Simulation summary

trigonal LaBiAl₂O₆ in P3̄m1, #164; WC (remark: doubtful: it includes the strain energy of another functional's geometry); formation energy from the elements: -2.6 eV per atom
BaPO3 in P21/c; DFT (PBE) (remark: doubtful: it includes the strain energy of another functional's geometry); formation energy from the elements: -2.7 eV per atom
trigonal SnSiGe₂ in P3m1, #156; LAK (remark: doubtful: it includes the strain energy of another functional's geometry); formation energy from the elements: 0.1 eV per atom
rhombohedral YSc₂Al₂N₅ in R3m, #160, R3m configuration, 10% heteroatomic pairs; DFT (PBEsol); formation energy from the elements: -1.6 eV per atom
beta-Sn₃N₄; DFT (PBE) (remark: doubtful: it includes the strain energy of another functional's geometry); formation energy from the elements: 0.5 eV per atom
monoclinic Mn₂NbMoO₈ in Pm, #6; DFT (PBEsol) (remark: doubtful: it includes the strain energy of another functional's geometry); formation energy from the elements: -2.0 eV per atom
rhombohedral La₂LuAlO₆ in R3, #146; DFT (PBE); formation energy from the elements: -3.2 eV per atom
tetragonal SnSi₅Ge₆ in P4̄m2, #115; revPBE; formation energy from the elements: 0.1 eV per atom
trigonal NbWMo₂S₈ in P3m1, #156; PET-OMat-S (machine-learned potential) (remark: doubtful: it includes the strain energy of another functional's geometry); formation energy from the elements: -0.9 eV per atom
Ti2CoCu in P4/mmm; vdW-DF-C09 (remark: doubtful: it includes the strain energy of another functional's geometry); formation energy from the elements: -0.2 eV per atom
orthorhombic CsAu₂I₃ in Cmcm, #63; DFT (PBEsol) (remark: doubtful: it includes the strain energy of another functional's geometry); formation energy from the elements: -0.6 eV per atom
tetragonal CrFeCo₃Cu₃ in P4̄m2, #115; MACE-MPA-0 (machine-learned potential); formation energy from the elements: 0.2 eV per atom
PbMg5SeTe5 in P3m1; DFT (PBE); formation energy from the elements: -0.8 eV per atom
monoclinic WPtS₄ in P2/m, #10; DFT-LDA (remark: doubtful: it includes the strain energy of another functional's geometry); formation energy from the elements: -0.5 eV per atom
cubic NbRu₂Al in Fm3̄m, #225; AM05; formation energy from the elements: -0.6 eV per atom
tetragonal LiPbTiH₆ in P4₂/mmc, #131; PET-OMat-S (machine-learned potential); formation energy from the elements: 0.1 eV per atom
HfGeSiO6 in P2; SCAN; formation energy from the elements: -2.8 eV per atom
2H-GaP; r2SCAN meta-GGA (remark: doubtful: it includes the strain energy of another functional's geometry); formation energy from the elements: -0.5 eV per atom; vs experiment: GaP (zincblende, F-43m): formation enthalpy = -100.4 kJ/mol (298.15 K)
hexagonal NiCu in P6̄m2, #187; DFT (PBE); formation energy from the elements: 0.0 eV per atom
tetragonal TaW₄GeSi₉ in I4mm, #107; MACE-MPA-0 (machine-learned potential); formation energy from the elements: -0.3 eV per atom
orthorhombic CdCoO₂ in Pmmm, #47; vdW-DF-C09; formation energy from the elements: -0.8 eV per atom
RuNiAg2 in P4/mmm; DFT (PBE); formation energy from the elements: 0.5 eV per atom
Sn6SSe3Te2 in C2/m; r²SCAN+rVV10; formation energy from the elements: -0.4 eV per atom
rhombohedral CdRuPAs in R3m, #160; DFT (PBE); formation energy from the elements: 0.1 eV per atom